PBEsol (partly with r2SCAN force constants) + T-matrix and Boltzmann transport gives a Ca dopant on an In site (Ca_In) in IGZO (R3m) (ordered host, 1×10²⁰ defects per cm³ in charge state -1, at 300 K, within the RTA, excluding free-carrier scattering) (remark: the same calculation in r2SCAN missed its lab check on dopants that give free carriers; the defect's scattering is probably a little low; the real, disordered material conducts heat much less well) a phonon mean free path (below which 50% of the heat is carried) of 180 nm.